Simulation summary

Y₅NiSe₄ [I4/m]; r2SCAN meta-GGA; bulk modulus K 72 GPa
MgZnSe2 [I-42d]; SevenNet-0 (machine-learned potential); bulk modulus K 51 GPa